DFT results

Task: estimate the WC result for a (100)-oriented tetragonal HfTaGe surface (I4/mmm) (slab thickness = 7.7 Å).
Answer: calculated E_g 0.00 eV

Q: What does hybrid DFT (HSE06) give for WOBr2I2 (C2/m)?
A: The DOS near E_F (about ±0.4 eV) is 0.087 states/eV per atom.

Q: What does DFT (r2SCAN) give for a neutral thallium-site vacancy (site 1 of 2) in rhombohedral RbTlBr3 (R-3) (calculated in a cell of 40 atoms) (remark: doubtful: the result may have an error that comes from the set-up or the analysis)?
A: The calculated largest gap near E_F is 0.944 eV.

Task: estimate the r2SCAN+rVV10 result for neutral carbon at an interstitial site in tetragonal Ca2Mg5As3N2 (I4/mmm) (calculated in a cell of 24 atoms).
Answer: DOS near E_F (about ±0.4 eV) 0.022 states/eV per atom

Q: What does hybrid DFT (HSE06) give for a (100)-oriented orthorhombic Ga2AlN2As surface (Imm2) (slab thickness = 3.4 Å)?
A: The calculated E_g is 0.98 eV.

Task: estimate the DFT (r2SCAN) result for a neutral O interstitial in Sr3Pd (Cmcm) (24-atom cell).
Answer: DOS near E_F (about ±0.4 eV) 0.614 states/eV per atom

Task: estimate the DFT (PBEsol) result for a (110)-oriented cubic TaW surface (Fd-3m) (slab thickness = 9.1 Å).
Answer: E_vac − E_F 4.83 eV

Q: What does DFT (r2SCAN) give for a neutral Zr interstitial in ZrPd5As (P4/mmm) (28-atom cell)?
A: The maximum displacement of a host atom from its unrelaxed position is 0.119 Å.

Task: estimate the DFT (r2SCAN) result for Y9ZnGa2 (Cmmm).
Answer: mean Ga–neighbor distance (8 nearest neighbors) 3.083 Å

Task: estimate the DFT (PBEsol) result for a (100)-oriented tetragonal KLiZnTe2 surface (I-4m2) (slab thickness = 4.3 Å).
Answer: electron affinity χ 2.70 eV

Q: What does DFT (PBEsol) give for hexagonal Cu5In (P-62m)?
A: The cell volume per atom is 12.8 Å³ per atom.

Q: What does HISS give for a sheet of Hf2NbTe6?
A: The DOS near E_F (about ±0.4 eV) is 0.385 states/eV per atom.